Calculated properties

According to DFT-r2SCAN, LaMgPd4Sn2 [R-3m] (remark: metallic, and in good metals electrons carry most of the heat) has a Pugh's ratio B/G of 2.97, a longitudinal wave speed cL of 4.11 km s⁻¹, a transverse acoustic velocity of 1.98 km s⁻¹, a Debye velocity of 2.23 km s⁻¹, a characteristic Debye temperature Θ of 246 K and an amorphous limit of the lattice thermal conductivity of 0.62 W/(m·K).

At the DFT-r2SCAN level, Zr8C3Sb2N3 [P-3m1] shows a hyperbolic spectral bandwidth Δ(ħω) of 0.00 eV and an average interband contribution to Im(ε) in the 800–2500 nm range of 43.

At the r2SCAN+U level, Li4ScCrO6 [C2] shows an energy above the convex hull of 90 meV/atom and a mass density of 3.44 g/cm³.

According to r2SCAN+rVV10, Rb2PbPuTe4 [P2/m] has an energy offset ΔE to the next same-spin valence band of 0.12 eV.

According to DFT-r2SCAN, Li10B14O25Br2 [F23] has a volume of 8.8 Å3/atom.

At the r2SCAN+rVV10 level, Rb2MnSe3 [Cmcm] shows an average Bader volume of Rb of 28.7 Å³, an average Bader volume of Mn of 11.7 Å³ and an average Bader volume of Se of 37.6 Å³.

According to DFT-r2SCAN, Cs3BaMg2H9 [P-3m1] has an effective hole mass parallel to the ab plane of 0.95 m0 and a hole eff. mass (c direction) of 1.2 m0.

According to DFT-r2SCAN, Ce2Ni3CuSi4 [P-4m2] has a heat of formation of -0.77 eV atom⁻¹.